Computed values

Q: What does PBEsol give for IrNi5 in Amm2?
A: The N(E) within ~0.4 eV of E_F is 1.617 states/eV per atom, the spin polarisation near the Fermi level is -45.07 % and the maximum local spin moment is 0.780 μ_B.